CB₄Cl₆O (space group R3m) (under 1 GPa) was studied in DD-RSH-CAM, where its calculated Eg equals 7.22 eV. Hf₂ZrSe₃Te₃ (space group P3m1) was studied in HSE06 hybrid DFT, where its calculated Eg equals 0.00 eV. Zr₂ZnAl (space group Pmmm) was studied in r2SCAN meta-GGA, where its calculated Eg equals 0.00 eV. Within PBEsol+DMFT, SrCu2O3 (space group Pmmn) (-2% uniaxial strain along [001]) is found to have a calculated Eg of 1.20 eV. Within HSE06+D3(BJ), Sb₂Ga₂Se₃Te₃ (space group R3m) is found to have a calculated Eg of 0.00 eV. BeHg₃SeTe₃ (space group Amm2) was studied in DFT (PBEsol), where its calculated Eg equals 0.00 eV. MgLaNi2Sb2 (space group P-3m1) was studied in r2SCAN meta-GGA, where its calculated Eg equals 0.00 eV. IrAg (space group Pm-3m) was studied in HSE06 hybrid DFT, where its calculated Eg equals 0.00 eV. Within GLLB-SC, GaAl2As3 (space group P3m1) (on the lattice of GaAl2P3) is found to have a calculated Eg of 2.07 eV. Within HSE06 hybrid DFT, BeCd₂SSe₂ (space group Imm2) is found to have a calculated Eg of 2.04 eV. PtZr₃S₆Se₂ (space group R-3m) (-1.6% [0001] uniaxial strain) was studied in GFN1-xTB (tight binding), where its calculated Eg equals 0.00 eV. Within HSE06 hybrid DFT, MnFePtCo (space group Imm2) (-3.6% uniaxial strain along [100]) (remark: doubtful: it relaxed to a cell whose proportions differ from the given one's by over 8%) is found to have a calculated Eg of 0.00 eV. ZnNi₅ (space group Cmmm) was studied in MS-B86bl, where its calculated Eg equals 0.00 eV. Within HISS, TaNb2MoCo8 (space group P3m1) (remark: doubtful: the cell isn't fully relaxed) is found to have a calculated Eg of 0.00 eV. C18H12N6NiS4 (space group P-1) (at 2 GPa) was studied in HISS, where its calculated Eg equals 2.30 eV. Measurements on unstrained Y2S3 (monoclinic, P21/m) find a band gap of 2.58 eV. yttrium(III) sulfide (Y₂S₃) (space group Fddd) (under biaxial strain of +2% in the (001) plane) was studied in HSE12, where its calculated Eg equals 3.07 eV. In₂Al₄P₅Sb (space group P3m1) (under biaxial strain of +1% in the (10-10) plane) was studied in N12-SX, where its calculated Eg equals 0.92 eV. Within OFR2, YTaBi₂O₈ (space group Cmmm) is found to have a calculated Eg of 0.00 eV. Pb₂MgSnTe₄ (space group R3m) was studied in DFT (PBEsol), where its calculated Eg equals 0.30 eV. Mn2Pt2PdNi (space group P4mm) was studied in PBEsol+DMFT, where its calculated Eg equals 0.00 eV. La₂PdAs₂ (space group P6₃/mmc) (under biaxial strain of +3% in the (0001) plane) was studied in HSE06 hybrid DFT (remark: doubtful: the gap is so narrow that the bands may be crossed or inverted), where its calculated Eg equals 0.03 eV. C₄H₂N₂O₄ (space group P2₁/c) was studied in HSEsol, where its calculated Eg equals 3.76 eV. Within DFT (PBEsol), CaPtSe₃ (space group P6₃/mmc) is found to have a calculated Eg of 0.00 eV. La₃GeS₂ (space group C2/m) (Immm atomic arrangement) was studied in HSE06 hybrid DFT, where its calculated Eg equals 0.00 eV. Experimentally, SnS2 (hexagonal, P-3m1) has a band gap of 2.3 eV. tin(IV) sulfide (SnS₂) (space group Fd-3m) was studied in TASK, where its calculated Eg equals 2.06 eV. Within HISS, MgS (space group F-43m) is found to have a calculated Eg of 5.09 eV. In the lab, Si (Fd-3m) shows a band gap of 1.1 eV (bulk). Within PBEsol0, 4H-Si (space group P63/mmc) is found to have a calculated Eg of 1.81 eV. Within AM05, rhombohedral BiAlO3 (space group R3c) is found to have a calculated Eg of 2.82 eV. Within HSE06 hybrid DFT, potassium trisulfide (K₂S₃) (space group Cmc2₁) (+1.6% [100] uniaxial strain) is found to have a calculated Eg of 2.25 eV. Within LAK, Mg₃Ag₂P₂S (space group P4/mmm) is found to have a calculated Eg of 0.00 eV. Experimentally, ZnSe (F-43m) has a band gap of 2.7 eV (p-type). zinc(II) selenide (ZnSe) (space group P6₃/mmc) was studied in AM05, where its calculated Eg equals 0.00 eV. In experiments on ScP (Fm-3m), the band gap is 1.1 eV (p to d gap). scandium phosphide (ScP) (space group P6₃/mmc) was studied in HSE06 hybrid DFT, where its calculated Eg equals 0.00 eV.